{"compound": "(1 0 0) Cd4HgO5 surface", "space_group": "No. 12", "system": "thickness t = 4.8 Å", "method": "HSE06", "theoretical band gap [eV]": 1.10}
{"compound": "Sr3Al2As4", "space_group": "No. 12", "method": "HSE06", "theoretical band gap [eV]": 0.76}
{"compound": "IrNiO4", "system": "film with its surfaces parallel to the (010) planes, ~12 Å thick ({110} of the parent tetragonal lattice), outermost O replaced by C", "method": "HSE06", "theoretical band gap [eV]": 0.00}
{"compound": "(1 0 0) ZrTiSn surface", "space_group": "No. 129", "system": "thickness t = 9.9 Å", "method": "HSE12", "theoretical band gap [eV]": 0.00}